First-principles data

compound	symmetry	method	volume [A^3/atom]
Nd$_3$Sc$_2$Ge$_3$	P6$_3$/mcm, #193	GGA-PBEsol	23.9
TaCu3	P4/mmm	r²SCAN	13.2